LaScO3 (R-3c), electrons | HSE06 + SOC | maximum PF/τ at room temperature with a Seebeck coefficient of at least 100 μV/K in magnitude 4.3 ×10¹⁰ W/(m K² s)
Ag2Te4O11 (P-1), electrons | r2SCAN + SOC | maximum PF/τ at room temperature with a Seebeck coefficient of at least 100 μV/K in magnitude 8.6 ×10¹⁰ W/(m K² s)
In2O3 (Pnma, #62), holes | r2SCAN + SOC (remark: The undoped crystal's own electrons and holes change the coefficient by 10 μV/K or more up to 10¹⁸ per cm³ at 600 K and up to 10¹⁹ at 900 K, and the second set's often at heavier doping and lower temperature too. Those values, of which some even have their sign reversed, hang on the gap, and on giving electrons and holes the same relaxation time. r2SCAN usually makes a gap too narrow. HSE06 gives these bands a gap of 1.68 eV) | peak thermoelectric power factor per relaxation time at 900 K 26 ×10¹⁰ W/(m K² s)
GaRhRuTi (F-43m, #216), holes | HSE06 + SOC | maximum PF/τ at 600 K with a Seebeck coefficient of at least 100 μV/K in magnitude 17 ×10¹⁰ W/(m K² s) | maximum PF/τ at 900 K with a Seebeck coefficient of at least 100 μV/K in magnitude 29 ×10¹⁰ W/(m K² s)
C2H2BrN3Zn (P21/c, #14), mobile electrons | r2SCAN + SOC | peak thermoelectric power factor per relaxation time at 900 K 11 ×10¹⁰ W/(m K² s)
Bi4Te3S3 (R3m, #160), mobile electrons | HSE06 + SOC | peak thermoelectric power factor per relaxation time at room temperature 0.97 ×10¹⁰ W/(m K² s) | peak thermoelectric power factor per relaxation time at 600 K 3.1 ×10¹⁰ W/(m K² s) | peak thermoelectric power factor per relaxation time at 900 K 6.8 ×10¹⁰ W/(m K² s)
Ga4CdAs4S (R3m, #160), holes | HSE06 + SOC | maximum PF/τ at 900 K with a Seebeck coefficient of at least 100 μV/K in magnitude 24 ×10¹⁰ W/(m K² s)
Bi2Ba3Te2S4 (R-3m, #166), mobile electrons | r2SCAN + SOC (remark: The undoped crystal's own electrons and holes change the coefficient by 10 μV/K or more up to 10¹⁸ per cm³ at 600 K and up to 10¹⁹ at 900 K, and the second set's often at heavier doping and lower temperature too. Those values hang on the gap, and on giving electrons and holes the same relaxation time. r2SCAN usually makes a gap too narrow. HSE06 gives these bands a gap of 0.33 eV) | peak thermoelectric power factor per relaxation time at room temperature 2.3 ×10¹⁰ W/(m K² s) | peak thermoelectric power factor per relaxation time at 600 K 5.1 ×10¹⁰ W/(m K² s) | peak thermoelectric power factor per relaxation time at 900 K 8.6 ×10¹⁰ W/(m K² s)
Ca2Ba3Si2N6 (C2/c, #15), holes | r2SCAN + SOC | peak thermoelectric power factor per relaxation time at room temperature 6.9 ×10¹⁰ W/(m K² s) | peak thermoelectric power factor per relaxation time at 600 K 13 ×10¹⁰ W/(m K² s) | peak thermoelectric power factor per relaxation time at 900 K 15 ×10¹⁰ W/(m K² s)
Sn4CaTe5 (Immm, #71), holes | r2SCAN + SOC (remark: The undoped crystal's own electrons and holes change the coefficient by 10 μV/K or more up to 10¹⁸ per cm³ at 600 K and up to 10¹⁹ at 900 K, and the second set's often at heavier doping and lower temperature too. Those values hang on the gap, and on giving electrons and holes the same relaxation time. r2SCAN usually makes a gap too narrow. HSE06 gives these bands a gap of 0.40 eV) | peak thermoelectric power factor per relaxation time at room temperature 18 ×10¹⁰ W/(m K² s) | peak thermoelectric power factor per relaxation time at 600 K 46 ×10¹⁰ W/(m K² s) | peak thermoelectric power factor per relaxation time at 900 K 75 ×10¹⁰ W/(m K² s)
MgSb4Se7 (C2/m, #12), mobile electrons | r2SCAN + SOC (remark: The undoped crystal's own electrons and holes change the coefficient by 10 μV/K or more up to 10¹⁸ per cm³ at 600 K and up to 10¹⁹ at 900 K, and the second set's often at heavier doping and lower temperature too. Those values hang on the gap, and on giving electrons and holes the same relaxation time. r2SCAN usually makes a gap too narrow. HSE06 gives these bands a gap of 0.57 eV) | maximum PF/τ at 600 K with a Seebeck coefficient of at least 100 μV/K in magnitude 8.1 ×10¹⁰ W/(m K² s)
Cd2BaLi2Ge2 (R-3m, #166), mobile electrons | HSE06 + SOC | peak thermoelectric power factor per relaxation time at 600 K 4.5 ×10¹⁰ W/(m K² s)
PdSrBaO3 (C2/m, #12), holes | HSE06 + SOC | peak thermoelectric power factor per relaxation time at room temperature 23 ×10¹⁰ W/(m K² s) | peak thermoelectric power factor per relaxation time at 600 K 40 ×10¹⁰ W/(m K² s) | peak thermoelectric power factor per relaxation time at 900 K 50 ×10¹⁰ W/(m K² s)
Ba3SiO (Imma, #74), holes | HSE06 + SOC | peak thermoelectric power factor per relaxation time at room temperature 7.1 ×10¹⁰ W/(m K² s) | peak thermoelectric power factor per relaxation time at 600 K 25 ×10¹⁰ W/(m K² s) | peak thermoelectric power factor per relaxation time at 900 K 48 ×10¹⁰ W/(m K² s)
Bi2Ba4O (I4mm, #107), mobile electrons | HSE06 + SOC | maximum PF/τ at 900 K with a Seebeck coefficient of at least 100 μV/K in magnitude 16 ×10¹⁰ W/(m K² s)
IrS2 (Pnma), electrons | HSE06 + SOC | maximum PF/τ at room temperature with a Seebeck coefficient of at least 100 μV/K in magnitude 4.4 ×10¹⁰ W/(m K² s)
Sn5TeS4 (C2/m, #12), holes | r2SCAN + SOC (remark: The undoped crystal's own electrons and holes change the coefficient by 10 μV/K or more up to 10¹⁹ per cm³ at 300 K, up to 10¹⁹ at 600 K and up to 10²⁰ at 900 K, and the second set's often at heavier doping and lower temperature too. Those values hang on the gap, and on giving electrons and holes the same relaxation time. r2SCAN can close a real gap. HSE06 gives these bands no gap) | maximum PF/τ at 900 K with a Seebeck coefficient of at least 100 μV/K in magnitude 64 ×10¹⁰ W/(m K² s)
In2AgSbTe2 (I-4m2, #119), holes | HSE06 + SOC | maximum PF/τ at room temperature with a Seebeck coefficient of at least 100 μV/K in magnitude 4.8 ×10¹⁰ W/(m K² s)
Bi4SiSe7 (P-3m1, #164), mobile electrons | r2SCAN + SOC (remark: The undoped crystal's own electrons and holes change the coefficient by 10 μV/K or more up to 10¹⁸ per cm³ at 300 K, up to 10¹⁹ at 600 K and up to 10²⁰ at 900 K, and the second set's often at heavier doping and lower temperature too. Those values hang on the gap, and on giving electrons and holes the same relaxation time. r2SCAN usually makes a gap too narrow. HSE06 gives these bands a gap of 0.22 eV) | peak thermoelectric power factor per relaxation time at room temperature 1.7 ×10¹⁰ W/(m K² s) | peak thermoelectric power factor per relaxation time at 600 K 5.5 ×10¹⁰ W/(m K² s) | peak thermoelectric power factor per relaxation time at 900 K 15 ×10¹⁰ W/(m K² s)
LaY3(BO3)4 (R32), electrons | HSE06 + SOC | peak thermoelectric power factor per relaxation time at room temperature 4.0 ×10¹⁰ W/(m K² s) | peak thermoelectric power factor per relaxation time at 600 K 8.2 ×10¹⁰ W/(m K² s) | peak thermoelectric power factor per relaxation time at 900 K 13 ×10¹⁰ W/(m K² s)
Ag4SrSb2 (R-3m, #166), holes | r2SCAN + SOC (remark: The undoped crystal's own electrons and holes change the coefficient by 10 μV/K or more up to 10²¹ per cm³ at 300 K, up to 10²¹ at 600 K and up to 10²¹ at 900 K, and the second set's often at heavier doping and lower temperature too. Those values, of which some even have their sign reversed, hang on the overlap, and on giving electrons and holes the same relaxation time. r2SCAN can close a real gap. HSE06 gives these bands no gap) | peak thermoelectric power factor per relaxation time at 600 K 0.091 ×10¹⁰ W/(m K² s) | peak thermoelectric power factor per relaxation time at 900 K 0.24 ×10¹⁰ W/(m K² s)
GaBF4 (Pnma, #62), mobile electrons | HSE06 + SOC | maximum PF/τ at 600 K with a Seebeck coefficient of at least 100 μV/K in magnitude 25 ×10¹⁰ W/(m K² s)
Bi2Ca2Ba2Se (I4/mmm, #139), mobile electrons | HSE06 + SOC | maximum PF/τ at 600 K with a Seebeck coefficient of at least 100 μV/K in magnitude 7.2 ×10¹⁰ W/(m K² s)
Ca4Cu3Zn2P5 (P63/mmc), electrons | r2SCAN + SOC (remark: The undoped crystal's own electrons and holes change the coefficient by 10 μV/K or more up to 10¹⁹ per cm³ at 300 K, up to 10²⁰ at 600 K and up to 10²⁰ at 900 K, and the second set's often at heavier doping and lower temperature too. Those values, of which some even have their sign reversed, hang on the gap, and on giving electrons and holes the same relaxation time. r2SCAN usually makes a gap too narrow. HSE06 gives these bands a gap of 0.59 eV) | maximum PF/τ at room temperature with a Seebeck coefficient of at least 100 μV/K in magnitude 11 ×10¹⁰ W/(m K² s)